Computed values

When an O atom (bonded to 3 In and 1 Zn at 1.96 to 2.37 Å) in amorphous InGaZnO4 (cooled at 270 K/ps) (defect-free, quenched sample 6) is calculated with r2SCAN with semicore states (remark: such values missed their lab check; a learned potential made the glass), the ¹⁷O quadrupole coupling C_Q (eQV_zz/h) is 4.06 MHz.